rev-vdW-DF2 predicts that the band of the O-H stretch of hydrogen-bonded OH bonded to two Al (2 modes per cell) at the reacting site before the step O-H* + HfCl4 → O-HfCl3* + HCl on hydroxylated alpha-Al$_{2}$O$_{3}$ (0001) carrying 15.3 × 10¹⁴ bridging OH/cm² (A$_{cell}$ = 1.4 nm²) has a mean length of the stretching bonds of 0.986 Å. r2SCAN+rVV10 predicts that the reaction O-SiMe2(NMe2)* + H2O → O-SiMe2(OH)* + HNMe2 (co-reactant's ligand exchange; following O-H* + SiMe2(NMe2)2 → O-SiMe2(NMe2)* + HNMe2; the grafted Si is bonded to one O of the surface) on amorphous SiO$_{2}$ with 4.1 OH/nm² (lateral cell area of 1.45 nm²) (remark: not checked against measurements; one patch of a glass that a learned potential made) has an adsorption energy before reaction (negative if bound) of -0.58 eV, a reaction energy (from the separated reactants to the separated products) of -0.43 eV, a reaction energy (from the separated reactants to the adsorbed products, before desorption) of -0.79 eV and a desorption energy of the gaseous product of 0.35 eV. LAK + Boltzmann transport with a constant mean free path gives Ga5 Pd13 in C2/m (r²SCAN geometry, b < c < a setting) (remark: not checked against measurements) a transverse orbital magnetoresistance Δρ/ρ (averaged over three axes, with field times mean free path at 100 T nm) of 4.3 %, a transverse orbital magnetoresistance Δρ/ρ (averaged over three axes, with field times mean free path at 1000 T nm) of 82 %, a longitudinal orbital magnetoresistance Δρ/ρ (averaged over three axes, with field times mean free path at 100 T nm) of 2.3 % and a longitudinal orbital magnetoresistance Δρ/ρ (averaged over three axes, with field times mean free path at 1000 T nm) of 34 %. ωB97M-V without VV10//ωB97X-D3(BJ) predicts that gaseous WHCl3 (name: trichlorohydridotungsten) has a dipole moment of 0.44 D. rev-vdW-DF2//r2SCAN+rVV10 gives the reaction SiCl4(g) + H* → SiCl3* + HCl(g) (exchange with a surface group; the two bonds swap partners) at a surface Si atom on H-terminated Si(111) (lateral cell size 1.15 nm²) (remark: not checked against measurements) an adsorption energy before reaction (negative if bound) of -0.31 eV, a reaction energy (from the separated reactants to the separated products) of 0.39 eV, a reaction energy (from the separated reactants to the adsorbed products, before desorption) of 0.18 eV and a desorption energy of the gaseous product of 0.21 eV. DD-r2SCAN gives the Li$_{Zn}$–F$_{O}$ complex in IGZO in P2/m (cations ordered, energetically most favourable configuration at each charge) (remark: the supercell may bias an open shell's anisotropy; not checked against measurements) a slope of the formation energy with tensile biaxial strain in the (001) plane (charge +1, Fermi level at the valence band top) of -15 meV/% and a slope of the formation energy with tensile strain under uniaxial stress along [100] (charge +1, Fermi level at the valence band top) of -9 meV/%. transition-state theory on optB88-vdW//r2SCAN+rVV10 predicts that MoCl5 adsorbed on a full inhibitor layer of aniline (bound by aniline + OH* → C6H6N* + H2O; 3.9 per nm²), less one molecule per cell, on amorphous Ta$_{2}$O$_{5}$ with 4.7 OH/nm² (1.27 nm² surface unit cell, gas-phase pressure of 10 Pa) (remark: not checked against measurements; one patch of a glass that a learned potential made; the adsorbed precursor is ionized, so this holds only at about one per cell; the slab has a lower form; with estimated vibrations) has a log10 of the equilibrium fractional coverage by the intact molecule, ignoring reactions (400 °C) of -5.3. r²SCAN predicts that a Ga atom (bonded to 5 O; 3.67 Å from the defect) at an O vacancy holding one H (charge +1; as H on metal; the missing O was bonded to 1 In and 3 Zn; nearest metals Zn at 1.9 Å, Zn at 1.9 Å, Zn at 1.9 Å, In at 2.4 Å and Zn at 3.4 Å) in amorphous multicomponent oxide with In, Ga and Zn cations in a mole ratio of 1:1:4 (remark: such values missed their lab check; a learned potential made the glass) has a quadrupole coupling C_Q of ⁷¹Ga of -12.7 MHz and a field-gradient asymmetry η of 0.58. r²SCAN gives a Zn atom (neighbours O at 1.95, 1.97, 1.99 and 2.05 Å; nearest metal Zn at 3.03 Å; 4.53 Å from the defect) at an O vacancy (charge +1; the missing O was bonded to 2 Ga and 2 Zn; nearest metals Ga at 1.8 Å, Zn at 1.9 Å, Ga at 2.4 Å, Zn at 2.4 Å and Ga at 3.5 Å) in amorphous multicomponent oxide with In, Ga and Zn cations in a mole ratio of 1:3:6 (remark: not checked against measurements; a learned potential made the glass; the isotropic part lacks core polarization; this form is never the stable one in HSE06) an isotropic ⁶⁷Zn hyperfine coupling of 7.8 MHz, a principal ⁶⁷Zn hyperfine value (smallest in size) of 7.1 MHz, a principal ⁶⁷Zn hyperfine value (middle in size) of 7.6 MHz and a principal ⁶⁷Zn hyperfine value (largest in size) of 8.7 MHz. CCSD(T)//PBE0-D3(BJ) gives the gas-phase reaction PtI → Pt + I (remark: not checked against measurements; spin-orbit coupling is treated only roughly; a ground state's spin is unsure; the program warned about an electronic state) a bond dissociation enthalpy at 298 K of 220.5 kJ/mol. transition-state theory on optB88-vdW//r2SCAN+rVV10 predicts that the reaction [C4H9O3P]H* + RuCp2 → [C4H9O3P]Ru(C5H5)* + CpH (RuCp2 = bis(cyclopentadienyl)ruthenium) at a full inhibitor layer of butylphosphonic acid (bound by BuPO3H2 → PC4H10O3* + ½ H2; 5.6 per nm²) on bare TiN(100) (1.78 nm² cell, gas at 10 Pa) (remark: not checked against measurements; from a constrained structure, not a true saddle; its electronic state is in doubt; the final products' energy is unknown; with estimated vibrations) has a log10 of the net rate per site in s⁻¹, ignoring competing reactions (150 °C) of -100.4, a log10 of the net rate per site in s⁻¹, ignoring competing reactions (250 °C) of -81.2 and a log10 of the net rate per site in s⁻¹, ignoring competing reactions (350 °C) of -68.1. ωB97X-D3(BJ) gives gaseous CuCl(NH3) (name: amminechlorocopper) a Hirshfeld charge on the Cu atom of 0.25 e, a Hirshfeld charge on the Cl atom of -0.48 e and a Hirshfeld charge on the ammine ligand of 0.23 e. one-shot HSE06 on r2SCAN+rVV10 orbitals and geometries predicts that a substrate-free HfO$_{2}$ film with a thickness of 6 cation layers, cut parallel to the (011) plane of the polar Pca21 crystal (without surface passivation, polar axis along [001]) (remark: not checked against measurements; it may have no barrier to the lower form; only metastable; the k-mesh can miss a band edge) has an ionisation energy (polarization's positive face) of 5.76 eV, an ionisation energy (polarization's negative face) of 7.07 eV, an electron affinity (polarization's positive face) of 1.42 eV, an electron affinity (polarization's negative face) of 2.73 eV and a calculated band gap (counting any surface states) of 4.34 eV. scalar-relativistic r2SCAN predicts that the hydrogen–vanadium neutral-atom pair in isolation (lowest-energy electronic solution found, classical scattering integral over the repulsive part of the pair potential, H impact on V at rest, energy as E$_{lab}$) (remark: not checked against measurements) has a nuclear stopping cross section (at 102 eV) of 3.05 eV Å², a nuclear stopping cross section (at 306 eV) of 4.13 eV Å², a nuclear stopping cross section (at 1020 eV) of 4.40 eV Å² and a nuclear stopping cross section (at 3059 eV) of 3.60 eV Å². r²SCAN predicts that orthorhombic Pca2_1 ZrO$_{2}$ with Al and Si on 6.25% and 3.12% of the cation sites and compensating V_O on 1.56% of the O sites (cell and ions relaxed to zero stress, single Zr$_{29}$Al$_{2}$SiO$_{63}$ SQS cell, single-domain state, 1 along the long axis, 3 along P measured from the fluorite phase) (remark: not checked against measurements; the polar phase is strongly distorted) has a piezoelectric constant e33 of -1.21 C/m², a piezoelectric constant e31 of -1.11 C/m², a piezoelectric constant e32 of -1.56 C/m², a piezoelectric constant e15 of -0.25 C/m² and a piezoelectric constant e24 of 0.95 C/m². BEEF-vdW on rev-vdW-DF2 geometries predicts that an ordered monolayer of the phosphonic acid C8H19O3P (R-PO(OH)2 → RPO3* + H2, R = octyl) on bare Cu(111) surface (molecules packed at 3.64 per nm², 1 to a cell) (remark: not checked against measurements) has a reaction energy per molecule (from the uncoated surface and the gas, negative if favourable) of -0.36 eV and a work function of the uncoated surface of 4.99 eV.